DFT results

Formula	System	Functional	Remark	Charge-state transition level (-/+) under the CBM [eV]	Charge-state transition level (-/+) referenced to the VBM [eV]
N on O's site in amorphous InGaZnO4 of low density (4.75 g/cm³)	at an O site originally bonded to Ga at 1.82 Å, In at 2.07 Å, In at 2.17 Å	HISS	a learned potential made the glass; not checked against measurements, and a related check on crystals missed; one site in one model	1.45	2.16